| crystal | symmetry | case | functional | remark | result |
|---|---|---|---|---|---|
| zincite (zinc oxide) | - | (Sn_{Zn}–v_{Zn}) defect complex, in its lowest form at each charge | HSE | it may have changed its form; not checked against measurements | shift of the defect formation energy on -1.5% hydrostatic volume change, q = +1, Fermi level pinned at the valence band maximum 89 meV |
| α-alumina | No. 167 | (C_{O}–Cuᵢ) defect complex, in its lowest form at each charge | HSE | the spin is unsure; the supercell may bias an open shell's anisotropy; not checked against measurements | shift of the defect formation energy on -1.5% hydrostatic volume change, q = +1, Fermi level pinned at the valence band maximum 367 meV; shift of the defect formation energy on +1.5% hydrostatic volume change, q = +1, Fermi level pinned at the valence band maximum -356 meV; strain-induced shift in formation energy under -2% in-plane biaxial strain on (001), q = +1, E_F = E_VBM 485 meV; strain-induced shift in formation energy under +2% in-plane biaxial strain on (001), q = +1, E_F = E_VBM -254 meV; formation energy at -1% strain under [100] uniaxial stress relative to the unstrained crystal, charge state +1, energetically most favourable orientation, Fermi level at the valence band maximum 72 meV; formation energy at +1% strain under [100] uniaxial stress relative to the unstrained crystal, charge state +1, energetically most favourable orientation, Fermi level at the valence band maximum -54 meV |
| monoclinic hafnium oxide | - | (Sc_{Hf}–Liᵢ) defect complex, in its lowest form at each charge | HSE | the supercell may bias an open shell's anisotropy; not checked against measurements | shift of the defect formation energy on -1.5% hydrostatic volume change, q = +1, Fermi level pinned at the valence band maximum 28 meV; shift of the defect formation energy on +1.5% hydrostatic volume change, q = +1, Fermi level pinned at the valence band maximum -48 meV; strain-induced shift in formation energy under -2% in-plane biaxial strain on (001), q = +1, E_F = E_VBM 35 meV; strain-induced shift in formation energy under +2% in-plane biaxial strain on (001), q = +1, E_F = E_VBM -75 meV; change in defect formation energy at -1% strain under uniaxial stress along [100], charge state +1, Fermi level at the VBM 9 meV; change in defect formation energy at +1% strain under uniaxial stress along [100], charge state +1, Fermi level at the VBM -13 meV |
| wurtzite gallium nitride | - | (Li_{Ga}–Liᵢ) defect complex, in its lowest form at each charge | HSE | not checked against measurements | shift of the defect formation energy on -1.5% hydrostatic volume change, q = +1, Fermi level pinned at the valence band maximum 131 meV; shift of the defect formation energy on +1.5% hydrostatic volume change, q = +1, Fermi level pinned at the valence band maximum -135 meV; strain-induced shift in formation energy under -2% in-plane biaxial strain on (001), q = +1, E_F = E_VBM 358 meV; strain-induced shift in formation energy under +2% in-plane biaxial strain on (001), q = +1, E_F = E_VBM -260 meV; formation energy at -1% strain under [100] uniaxial stress relative to the unstrained crystal, charge state +1, energetically most favourable orientation, Fermi level at the valence band maximum 93 meV; formation energy at +1% strain under [100] uniaxial stress relative to the unstrained crystal, charge state +1, energetically most favourable orientation, Fermi level at the valence band maximum -34 meV |